Computed values

RbYO$_{2}$ (rubidium yttrium oxide) in R$\bar{3}$m, [11$\bar{2}$0], [1$\bar{1}$00] shear strain component = +3.38%; SevenNet-0 (machine-learned potential); strain energy: 3.433 meV atom⁻¹; shear stress σ$_{s}$: 1.849 GPa
stannite Cu2ZnSiTe4 in I-42m, +3% biaxial strain in the (110) plane; r²SCAN; strain energy: 15.67 meV atom⁻¹; mean biaxial stress (tension positive): 3.075 GPa
CuInTe$_{2}$ (copper indium telluride) in Pmn2$_{1}$, ε$_{biax}$ = -1.5% in the (001) plane; GGA-PBEsol; strain energy: 2.354 meV atom⁻¹; mean biaxial stress (tension positive): -0.867 GPa
IrSn4 in Ccce, -3.6% biaxial strain in the (010) plane; GGA-PBEsol; strain energy: 33.46 meV atom⁻¹; mean biaxial stress (tension positive): -6.998 GPa
Al4PAsSb2 in Cm, -3% uniaxial strain along [001]; MACE-MPA-0 (machine-learned potential); strain energy: 5.837 meV atom⁻¹; axial stress under uniaxial loading (tensile positive): -2.419 GPa
AgCuCdSiTe$_{4}$ in I$\bar{4}$, ε$_{biax}$ = +0.8% in the (001) plane; GGA-PBEsol; strain energy: 0.439 meV atom⁻¹; mean biaxial stress (tension positive): 0.406 GPa
RhIn$_{3}$ intermetallic in P4$_{2}$/mnm, ε$_{biax}$ = +0.75% in the (110) plane; PET-OMat-S (machine-learned potential); strain energy: 0.968 meV atom⁻¹; mean biaxial stress (tension positive): 0.878 GPa
SnGe$_{5}$SeTe$_{5}$ in Cm, uniaxial strain ∥ [001]: -3%; GGA-PBEsol; strain energy: 5.323 meV atom⁻¹; axial stress under uniaxial loading (tensile positive): -2.104 GPa
CaV$_{2}$O$_{6}$ (calcium metavanadate) in C2/m, ε$_{biax}$ = -2.4% in the (001) plane; SevenNet-0 (machine-learned potential) (remark: doubtful: it relaxed to a cell whose proportions differ from the given one's by over 8%); strain energy: 3.472 meV atom⁻¹; mean biaxial stress (tension positive): -1.389 GPa
Ti$_{2}$NbN$_{3}$ (titanium niobium nitride) in Immm, ε$_{biax}$ = -2% in the (010) plane; PET-MAD-S 1.6 (machine-learned potential); strain energy: 16.81 meV atom⁻¹; mean biaxial stress (tension positive): -14.30 GPa
CdI2-type nickel dioxide, [11$\bar{2}$0], [1$\bar{1}$00] shear strain component = +1.12%; LDA; strain energy: 0.513 meV atom⁻¹; shear stress σ$_{s}$: 1.607 GPa
RuO$_{4}$ (ruthenium tetroxide) in C2/c, ε$_{biax}$ = -1% in the (100) plane; rev-vdW-DF2; strain energy: 0.591 meV atom⁻¹; mean biaxial stress (tension positive): -0.275 GPa
Nb4VRh5 in P4/mmm, -0.75% biaxial strain in the (001) plane; GGA-PBEsol (remark: doubtful); strain energy: 2.095 meV atom⁻¹
VNi$_{5}$ intermetallic in Cmmm, uniaxial strain ∥ [001]: -1.5%; SevenNet-0 (machine-learned potential); strain energy: 0.893 meV atom⁻¹; axial stress under uniaxial loading (tensile positive): -1.717 GPa
In$_{2}$HfBr$_{2}$I$_{4}$ in C2/m, ε$_{biax}$ = +3% in the (100) plane; r²SCAN; strain energy: 4.063 meV atom⁻¹; mean biaxial stress (tension positive): 0.503 GPa
BaLaZnNbO6 in P1, -2% uniaxial strain along [001]; MACE-MPA-0 (machine-learned potential); strain energy: 2.397 meV atom⁻¹; axial stress under uniaxial loading (tensile positive): -2.722 GPa
Ga2B5N6P in R3m, +2% biaxial strain in the (0001) plane; MACE-MPA-0 (machine-learned potential); strain energy: 9.047 meV atom⁻¹; mean biaxial stress (tension positive): 8.838 GPa
Ba2LaRuO6 in R-3, rhombohedral, +0.8% uniaxial strain along [1-100]; SevenNet-l3i5 (machine-learned potential); strain energy: -0.063 meV atom⁻¹; axial stress under uniaxial loading (tensile positive): 0.586 GPa
alpha-lead(II) oxide, ε = +2% along [110], all other strain components zero; r2SCAN+rVV10; strain energy: 3.370 meV atom⁻¹; axial stress under uniaxial loading (tensile positive): 2.671 GPa
YCoGa$_{5}$ intermetallic in P4/mmm, ε$_{biax}$ = +1.5% in the (001) plane; MACE-MPA-0 (machine-learned potential); strain energy: 3.849 meV atom⁻¹; mean biaxial stress (tension positive): 2.286 GPa
C$_{2}$N$_{2}$S$_{2}$Se in Pnma, ε$_{biax}$ = +3.6% in the (001) plane; MACE-MPA-0+D3(BJ) (machine-learned potential); strain energy: 3.851 meV atom⁻¹; mean biaxial stress (tension positive): 0.834 GPa
Zr$_{4}$TiTaN$_{6}$ (zirconium titanium tantalum nitride) in Amm2, ε$_{biax}$ = -2% in the (100) plane; PET-MAD-S 1.6 (machine-learned potential); strain energy: 15.84 meV atom⁻¹; mean biaxial stress (tension positive): -11.65 GPa
In$_{5}$Ga$_{3}$Te$_{4}$Se$_{4}$ in P3m1, -1.5% biaxial (0001) strain at constant perpendicular cell length; rev-vdW-DF2; strain energy: 3.652 meV atom⁻¹; mean biaxial stress (tension positive): -1.203 GPa
FeGaO$_{4}$ (iron gallium oxide) in I4$_{1}$md, ε$_{biax}$ = +1.6% in the (001) plane; CHGNet 0.3.0 (machine-learned potential); strain energy: 2.579 meV atom⁻¹; mean biaxial stress (tension positive): 2.443 GPa